Computed values

RuOsB4 (space group Pmm2, orthorhombic) | time-dependent LDA | main peak of electron energy loss by TDDFT: 28.0 eV
SrZnAl2Si (space group I4mm, tetragonal) | r²SCAN | density: 3.90 g/cm³ | energy above competing phases: -3 meV/atom | cohesive energy: 3.37 eV/atom | states at Fermi level: 0.27 per eV per atom
La2Al3Ge4 (space group Cmce, orthorhombic) | a learned potential, Reuss's bound at 300 K, on a structure that the potential relaxed and DFT didn't | Reuss bulk modulus at 300 K by a learned potential: 73.2 GPa
Ba3PI3 (space group R3m, rhombohedral) | r2SCAN+rVV10 | density: 4.38 g/cm³ | cohesive energy: 3.86 eV/atom
NaSrAs (space group Pnma, orthorhombic) | r2SCAN+rVV10 | lowest optical vibration at Γ: 68 cm⁻¹ | highest vibration at Γ, with the longitudinal shift: 222 cm⁻¹
Zr2RhIrBi2 (space group P-4m2, tetragonal) | r2SCAN+D4 | density-of-states mass of the electrons: 0.30 mₑ | electrons' least distance to the next band, among the states near their edge: 0.25 eV | electron mass in the lightest direction: 0.32 mₑ | electron mass in the heaviest direction: 0.37 mₑ | electrons' distance to the next band at their edge: 0.34 eV | density-of-states mass of the holes: 1.67 mₑ
La3Mg2In (space group P-3m1) | r²SCAN | logarithmic mean energy of the phonons that couple in r2SCAN: 7.9 meV | London penetration depth without defects in r2SCAN: 91 nm | coherence length without defects in r2SCAN: 121 nm | spread of the superconducting gap over the Fermi surface in r2SCAN: 28 % | product of λ and the phonons' mean square energy in r2SCAN: 93 meV²
KTaSiO5 (space group Imm2), no spin | r²SCAN | energy of formation: -2.94 eV/atom